Simulation summary

1. F-terminated Si(100)-(2×1) (one F per dimer atom), etch step (*Si)2(*SiF)SiF + CF2(g) → (*Si)2SiF-CF2-*SiF (CF2 inserting into the Si-Si dimer bond), computational cell spanning 1.18 nm² in the surface plane: r²SCAN+rVV10 (remark: this method missed its lab check on barriers; a barrierless path may exist) E(TS) − E(adsorbed reactants) 0.21 eV, energy of the transition state with respect to the infinitely separated reactants -0.16 eV, backward barrier 2.53 eV, ΔE‡_overall (maximum of E<sub>j</sub> − E<sub>i</sub> with state j after state i) 0.21 eV
2. methylated amorphous SiO2 (a model of SiOCH), with 2.8 Si-CH3 and 1.4 OH per nm², carrying the product of O-H* + RuCp2 → O-Ru(C5H5)* + CpH, reaction Ru(C5H5)* + H2 → RuH(C5H5)* + H* (with that H on an atom that held the fragment), 1.45 nm² cell: rev-vdW-DF2//r²SCAN+rVV10 (remark: not checked against measurements; one patch of a glass that a learned potential made; the slab may have a lower form) E<sub>TS</sub> − E<sub>IS</sub>, with the adsorbed state as initial state (IS) 0.97 eV, energy of the transition state with respect to the separated reactants 0.57 eV, energy of the adsorbed products relative to the separated reactants 0.50 eV